Simulation summary

Crystal, Symmetry, Case, Theory, Remark, Result
Al4GaN2As3, R3m, "+1.5% (0001) biaxial strain, out-of-plane dimension fixed", r²SCAN+SOC, -, computed bandgap energy 0.00 eV
Na4KF5, R-3m, -, PET-MAD-S 1.6 (machine-learned potential), -, bulk modulus B_0 47 GPa
Hf4CN3, P-3m1, -, HSE06, -, electronic DOS in a window of about ±0.2 eV centered on the Fermi energy 0.186 states/eV per atom
Mg2KRbAs2, P4mm, -, PBEsol, -, θ_D from the mean sound velocity 256.2 K
MoW3, P4/mmm, -, PET-OMAD-S (machine-learned potential), -, E_form 0.00 eV/atom
ZrTaRh2, P4/mmm, -, HISS, -, computed bandgap energy 0.00 eV
Al4ScN5, I-4m2, -, PET-MAD-S 1.6+D3(BJ) (machine-learned potential), -, lowest zone-center optical phonon frequency (negative if imaginary) 149.6 cm^-1; average lattice thermal conductivity at room temperature 111.3 W m-1 K-1; lattice thermal conductivity perpendicular to the c axis at room temperature 142.1 W m-1 K-1; directionally averaged lattice thermal conductivity at room temperature without isotope scattering 111.4 W m-1 K-1
Cu3Rh, Pmm2, -, AM05, -, electronic DOS in a window of about ±0.2 eV centered on the Fermi energy 0.736 states/eV per atom
Mo3WS8, P-6m2, "+3.38% shear, axes [1-100] and [0001]", HISS, -, computed bandgap energy 1.40 eV
NbMoVS6, Cm, -, LDA, -, average volume per atom 16.7 Å³/atom
Sn2Be2PAs3, C2, +3% equibiaxial strain in (001), rMS-RPBEl, -, computed direct band gap 0.910 eV
CdMg3ZnSTe4, Cm, -, HSE06, -, average distance between Zn and its 4 nearest neighbours 2.670 Å; average distance between Mg and its 4 nearest neighbours 2.731 Å
Ga3La2Eu, P4/mmm, -, PBEsol, without LO-TO splitting, highest optical phonon frequency at Γ 126 cm^-1
RhMoZr2, Fm-3m, -, r2SCAN, -, cell parameter a 6.588 Å; crystal density 8.859 g/cm³; average distance from each atom to its closest neighbor 2.853 Å
ZnPdLaCa, Amm2, -, r2SCAN, -, crystal density 5.658 g/cm³; average distance from each atom to its closest neighbor 2.900 Å; cell parameter a 4.292 Å; cell parameter along the b axis 4.111 Å; c 11.67 Å; average distance from the Zn site to its 9 nearest neighbors 3.062 Å
titanium nitride bromide (TiNBr), R-3m, under uniaxial strain of -3% in the [11-20] direction, r²SCAN+D3(BJ), -, c 28.55 Å; crystal density 4.949 g/cm³; average distance from each atom to its closest neighbor 2.231 Å; shortest bond length from Ti to its first coordination sphere 1.988 Å; longest Ti–X distance (X = first-shell neighbor) 2.024 Å; mean transverse strain ε_trans 0.909 %